r2SCAN+rVV10 predicts that WOF3 (Immm) has a theoretical density of 7.02 g cm⁻³, a ΔE vs. competing phases of 107 meV/atom, an atomization energy per atom of 5.37 eV per atom and a density of states at the Fermi level of 0.26 per eV per atom. r2SCAN meta-GGA gives Au5Na (P6/mmm) a theoretical density of 13.62 g cm⁻³, a ΔE vs. competing phases of -20 meV/atom, an atomization energy per atom of 3.24 eV per atom and a density of states at the Fermi level of 0.22 per eV per atom. r2SCAN meta-GGA predicts that In2CdZr4 (Cmmm) has a theoretical density of 7.64 g cm⁻³, an atomization energy per atom of 4.40 eV per atom and a density of states at the Fermi level of 0.61 per eV per atom. GGA-PBE gives Au3Cs2Se2Cl (R-3m) a theoretical density of 5.79 g cm⁻³, a ΔE vs. competing phases of 48 meV/atom and an atomization energy per atom of 2.98 eV per atom. r2SCAN+rVV10 predicts that ordered AgIn0.5Ga0.5Te2 (I-4) has a theoretical density of 5.95 g cm⁻³, a ΔE vs. competing phases of 2 meV/atom and an atomization energy per atom of 3.07 eV per atom. GGA-PBE predicts that B2 AlMo has a theoretical density of 6.69 g cm⁻³, a ΔE vs. competing phases of 380 meV/atom, an atomization energy per atom of 4.77 eV per atom and a density of states at the Fermi level of 1.32 per eV per atom. r2SCAN meta-GGA predicts that InNi3H (P6_3/mmc) has a theoretical density of 9.30 g cm⁻³, a ΔE vs. competing phases of 31 meV/atom, an atomization energy per atom of 3.85 eV per atom and a density of states at the Fermi level of 0.36 per eV per atom. GGA-PBE gives U2FeP2 (P63/mmc) a theoretical density of 10.88 g cm⁻³, a ΔE vs. competing phases of -31 meV/atom, an atomization energy per atom of 5.74 eV per atom and a density of states at the Fermi level of 1.73 per eV per atom.